{"formula": "WTeO5", "sg": "Pc, monoclinic", "xc": "r2SCAN", "net moment [μB per atom]": 0.00}
{"formula": "Li2PdGe", "sg": "F-43m, cubic", "xc": "PBE", "net moment [μB per atom]": 0.00}